Simulation summary

DFT (r2SCAN) predicts that one Br atom captured by the N monovacancy in tantalum nitride (P-6m2, no. 187) (Br next to 6 Ta and 8 N) has a nearest Br–Ta separation of 2.39 angstrom, a nearest Br–N separation of 2.93 angstrom and a Br offset from the closest perfect-lattice N position (a vacancy) of 0.00 angstrom.